Calculated properties

## Si, substitutional Mg atom (Mg$_{Si}$), charge 0, spin 1, about C3v symmetry, nucleus: Si with 3 Si at 2.32 to 2.33 Å and 1 Mg at 2.61 Å, with the most spin, mean of 3 alike
PBEsol on HSE06 geometries results
remark: the isotropic part lacks core polarization
Fermi-contact hyperfine coupling a for silicon-29: -25.8 MHz
anisotropic HF interaction constant b for ²⁹Si (defined by A∥ = a + 2b): -13.1 MHz